We ran r²SCAN+rVV10//rev-vdW-DF2 on the reaction SiFN(CH3)2* → SiN(CH3)2* + F* on Si-terminated MnP-type RhSi(011) (axes b < a < c) (remark: not checked against measurements) and found that its ΔE of reaction with adsorbates at infinite separation is 0.52 eV.
When COOH adsorbed on the Al/Co termination of CoAl(110) is calculated with rev-vdW-DF2, the net atoms-in-molecules (AIM) charge of the adsorbate is -0.81 e, the ΔΦ upon adsorption (1 adsorbate per 0.91 nm²) is -0.06 eV and the highest harmonic wavenumber of the adsorbate is 3577 cm⁻¹.
When an O atom (bonded to 3 Al at 1.78 to 1.82 Å; 2.7 Å from the defect's centre; 3.8 Å into the amorphous Al2O3 from the electrode's outer plane) at an O vacancy (3.9 Å into the amorphous Al2O3 from the electrode's outer plane) in a stack of TiN(001)–amorphous Al2O3–TiN(001) junction with O added at an areal density of 5.2 nm⁻² is calculated with r²SCAN ΔSCF (remark: atoms' shifts narrowly missed their lab check; one small model of the interface; the stack has a lower, rebuilt form; the oxide's binding energies are probably too high), the O 1s binding energy relative to the Fermi level, calibrated to one measured line is 531.78 eV.
We ran PBEsol ΔSCF on HSE06 geometries on an O atom (bonded to 3 Zr at 2.04 to 2.18 Å; 1.3 Å into the amorphous ZrO2 from the SiO2/ZrO2 interface nearest the channel's lower face) in a stack of ZrO2/SiO2 on a (001)-oriented silicon substrate (remark: atoms' shifts narrowly missed their lab check; one small model of the interface; a final state kept from drawing electrons into an empty level; includes this model's interface dipole) and found that its O 1s CLS (ref. mean BE inside a-SiO2 on the upper channel surface) is -1.49 eV, its initial-state term of the O 1s XPS chemical shift, measured from the mean peak position within the amorphous SiO2 layer on the upper channel surface is -0.15 eV and its O 1s BE shift due to final-state effects, relative to the average line inside the amorphous SiO2 layer on the upper side of the channel is -1.34 eV.
When the etch step (*O)2SiF2 + CF2(g) → (*O)SiF2-CF2-*O (CF2 inserting into the Si-O back bond; once the site has reacted with 1 HF) on α-cristobalite SiO2(101) with 4.9 F per nm² (1.63 nm² cell) is calculated with HSE06-D3(BJ)//r²SCAN+rVV10 (remark: not checked against measurements), the E_ads of the reactant (negative if bound) is -0.19 eV, the ΔE (separated reactants → product) is -0.78 eV and the reaction energy ΔE at the best site identified (product minus isolated reactants) is -0.87 eV.
When the initial uptake of bis(ethylcyclopentadienyl)ruthenium after the inhibitor acetic acid (100 Pa; a layer with a one-molecule gap in each cell wherever it stays) on bare Ru(0001) versus AlN(0001), with NH2 on three in four of the top Al atoms and NH3 on the rest (precursor at 10 Pa) is calculated with transition-state theory on optB88-vdW//r²SCAN+rVV10 (no better than guessing on published processes) (remark: r2SCAN+rVV10 missed its lab check on sticking probabilities; first steps on ideal surfaces, not a film's selectivity; this approach missed its lab check on selectivity; uptake on AlN may be too low; uptake on Ru(0001) is rough), the base-10 logarithm of the uptake rate on Ru(0001) relative to AlN at 150 °C is 23.2, the base-10 logarithm of the uptake rate on Ru(0001) relative to AlN at 250 °C is 18.6 and the base-10 logarithm of the uptake rate on Ru(0001) relative to AlN at 350 °C is 15.5.
When bis(ethylcyclopentadienyl)ruthenium adsorbed on a full inhibitor layer of (dimethylamino)trimethylsilane (bound by SiMe3(NMe2) + H* → SiC3H9* + C2H7N; 3.4 per nm²), less one molecule per cell, on amorphous InGaZnO4 with 6.9×10¹⁴ OH/cm² (in-plane cell area 1.16 nm²) is calculated with transition-state theory on optB88-vdW//r²SCAN+rVV10 (remark: not checked against measurements; one patch of a glass that a learned potential made; the slab has a lower form; with estimated vibrations), the Arrhenius parameter Ea of molecular desorption at 250 °C is 0.90 eV, the log10 k_des (k_des in s⁻¹) for desorption of the intact molecule at 150 °C is 7.5, the log10 k_des (k_des in s⁻¹) for desorption of the intact molecule at 250 °C is 9.6 and the log10 k_des (k_des in s⁻¹) for desorption of the intact molecule at 350 °C is 10.9.
When the point defect As_Mg in MgO (Fm-3m) (q = +1, n_def = 1 × 10²⁰ cm⁻³, no scattering by free carriers) is calculated with PBEsol (partly with r²SCAN force constants) + T-matrix and Boltzmann transport (remark: the same calculation in r2SCAN missed its lab check on dopants that give free carriers; the defect's scattering is probably a little low), the κL reduction at 300 K is 21 % and the additional thermal resistivity at 300 K is 5.0 m K/kW.
When one titanium atom per cell adsorbed on CsCl-type RuAl(110) (101 Å² surface supercell) is calculated with r²SCAN + Boltzmann transport (remark: this method missed its lab check on pure metals), the 1 − p, with p the Fuchs specularity parameter (0 for specular reflection) is 0.600, the thickness-normalized surface resistivity contribution, Δρ·t per surface, thick film, current-direction average is 6.54 μΩ cm nm, the thickness-normalized surface resistivity contribution, Δρ·t per surface, thick film, [001] current direction is 2.30 μΩ cm nm, the thickness-normalized surface resistivity contribution, Δρ·t per surface, thick film, [1-10] current direction is 10.78 μΩ cm nm, the σd (diffuse scattering, per defect) is 19.0 Å² and the increase in ρt over the clean surface, normalized to 1 defect per nm² is 2.07 μΩ cm nm.
When a Ga atom (bonded to 4 O; 2.55 Å from the defect) at interstitial H (charge -1; as H on metal; nearest metals Ga at 1.6 Å, Ga at 2.5 Å, Ga at 2.5 Å, In at 2.9 Å and Ga at 3.2 Å) in amorphous InGaO_x (In/Ga = 1/1) is calculated with r2SCAN meta-GGA (remark: such values missed their lab check; a learned potential made the glass; usually not the lowest form at this charge), the C_Q(⁷¹Ga) is 17.6 MHz and the quadrupolar asymmetry is 0.55.
We ran RPBE on rescaled rev-vdW-DF2 geometries on a single As_Si defect 2.5 Å beneath the Si-terminated t-WSi2(112) surface (remark: the same calculation in rev-vdW-DF2 missed its lab check on pure metals) and found that its As-on-Si defect formation energy E_f (chemical potentials: gas-phase AsH3 − 3/2 H2 for As, elemental solid for Si) is 0.55 eV and its E_seg (vs. equivalent site 4.4 Å deep, negative when this site is preferred) is 0.10 eV.
We ran PBE0-D3(BJ)//ωB97X-D3(BJ) on the gas-phase DI channel e⁻ + IrFCl3 → 2e⁻ + IrFCl2⁺ + Cl (remark: not checked against measurements; a ground state's spin is unsure) and found that its thermodynamic threshold energy at 0 K is 12.28 eV.
We ran rev-vdW-DF2 on P* on Ru(0001) (remark: this method missed its lab check) and found that its energy of formation from PH3(g) and H2(g) is -2.26 eV.
When interstitial As (As_i) diffusion in 4H-SiC (path: the lowest for long-range travel within one plane, charge +3) is calculated with r2SCAN meta-GGA (remark: not checked against measurements), the migration barrier Em is 2.16 eV, the activation volume for migration (positive when the barrier increases with pressure) is -10.5 Å^3, the strain derivative of the migration barrier for biaxial strain in the (001) plane (tensile positive) is 268 meV/%, the min. dE_m/dε over orientations (uniaxial stress ∥ [100], tensile ε > 0) is 51 meV/% and the maximum strain derivative of the migration barrier over orientations, uniaxial stress along [100] (tensile strain positive) is 184 meV/%.
We ran PBEsol ΔSCF on r²SCAN+rVV10 geometries on a surface Ga atom (bonded to 3 O, and to O of the adsorbate; 0.2 Å below the adsorbate-free surface's top heavy atom) beside reacted acetylacetone (enol) (split into C5H7O2 (on Ga) and H (on O)) on bare (010) β-Ga2O3 (coverage 0.73 × 10¹⁴ cm⁻²) (remark: its lab check passed, but had no case like this; the surface is metastable, as it has a lower form; other products may be lower) and found that its gallium 2p3/2 core-electron binding energy shift (ΔCEBE) from the same level in the substrate is -0.08 eV.
We ran HSE06 (partly with r²SCAN force constants) + T-matrix and Boltzmann transport on the point defect Ti_Zn in wurtzite ZnO (P63mc) (charge state +2, free-carrier scattering neglected, defect concentration 1 × 10²⁰ cm⁻³, directionally averaged) (remark: the same calculation in r2SCAN missed its lab check on dopants that give free carriers) and found that its lattice thermal conductivity at 300 K with defect scattering from the mass difference only is 53.0 W m⁻¹ K⁻¹.